Simulation summary

* La10Y9S27 (C2/m): r²SCAN number of electrons in occupied 5d states per La atom 1.8, number of electrons in occupied 4f states per La atom 0.2, La 4f-band center vs. EF (occupied states) -3.47 eV, number of electrons in occupied 4d states per Y atom 1.8, number of electrons in occupied 3p states per S atom 4.7, S 3p-band center vs. EF (occupied states) -4.08 eV
* HfAuGe2 (P4/nmm): r²SCAN number of electrons in occupied 4p states per Ge atom 2.8, Ge 4p-band center vs. EF (occupied states) -3.47 eV
* Gd2Ni12P7 (P-6): r²SCAN number of electrons in occupied 5d states per Gd atom 2.6, Gd 5d-band center vs. EF (occupied states) -3.67 eV, number of electrons in occupied 4f states per Gd atom 7.1, Gd 4f-band center vs. EF (occupied states) -4.90 eV, number of electrons in occupied 3d states per Ni atom 8.8, Ni 3d-band center vs. EF (occupied states) -2.43 eV
* Y2Ni4Ga3Ge (P-4m2): r²SCAN number of electrons in occupied 4p states per Ga atom 2.5, Ga 4p-band center vs. EF (occupied states) -2.91 eV, number of electrons in occupied 4s states per Ge atom 1.3, Ge 4s-band center vs. EF (occupied states) -9.13 eV, number of electrons in occupied 4p states per Ge atom 3.0, Ge 4p-band center vs. EF (occupied states) -3.62 eV
* Sc6PtP2Se3 (C2/m): r²SCAN number of electrons in occupied 3d states per Sc atom 1.9, Sc 3d-band center vs. EF (occupied states) -3.04 eV, number of electrons in occupied 5d states per Pt atom 9.0, Pt 5d-band center vs. EF (occupied states) -3.81 eV, number of electrons in occupied 3p states per P atom 4.1, P 3p-band center vs. EF (occupied states) -3.40 eV
* C10H16N4O7Zn (P-1): r²SCAN+rVV10 number of electrons in occupied 2p states per C atom 2.4, C 2p-band center vs. VBM (occupied states) -4.72 eV, number of electrons in occupied 2p states per O atom 4.8, O 2p-band center vs. VBM (occupied states) -2.67 eV
* C18H18Br2O10 (P-1): r²SCAN+rVV10 number of electrons in occupied 4p states per Br atom 5.0, Br 4p-band center vs. VBM (occupied states) -2.65 eV
* Ir2PtGe4 (C2/m): r²SCAN number of electrons in occupied 4p states per Ge atom 2.6, Ge 4p-band center vs. EF (occupied states) -3.82 eV